Ga4 In1 N2 P2 Sb1 (Imm2, #44)
functional: PET-OMat-S (machine-learned potential)
remark: doubtful: the cell and its end members may not have kept one structure
enthalpy of mixing ΔH_mix from the Imm2 end members InGa4P4Sb and InGa4N4Sb: 105.0 meV atom⁻¹